Calculated properties

Ga2GeSe (I-42d) (under 4 GPa pressure) was studied in r2SCAN meta-GGA (remark: without LO-TO splitting), where its ω_max(Γ) equals 315 cm^-1.

Within DFT (PBEsol), SnSSe (I41md) (+1% [110] uniaxial strain) (remark: without LO-TO splitting) is found to have an ω_max(Γ) of 297 cm^-1.

Cd5ZnSe2Te4 (P3m1) was studied in PET-OMat-S (machine-learned potential) (remark: without LO-TO splitting), where its ω_max(Γ) equals 179 cm^-1.

Within DFT (PBEsol), ordered ScSb0.2P0.8 (Immm) (remark: without LO-TO splitting) is found to have an ω_max(Γ) of 343 cm^-1.

Ca2AgAu4Sb3 (P-4m2) was studied in r2SCAN meta-GGA (remark: without LO-TO splitting), where its ω_max(Γ) equals 192 cm^-1.

FeAlSr6O2 (Fm-3m) was studied in r2SCAN meta-GGA (remark: doubtful: the run may have ended in a false, metastable or unconverged electronic or spin state; without LO-TO splitting), where its ω_max(Γ) equals 236 cm^-1.

Within HSE06 hybrid DFT, MgHgSe2 (P-4m2) (+1.2% biaxial strain in the (001) plane) (remark: without LO-TO splitting) is found to have an ω_max(Γ) of 274 cm^-1.

Within AM05, Ga3Ni2Co (P4/mmm) (remark: without LO-TO splitting) is found to have an ω_max(Γ) of 242 cm^-1.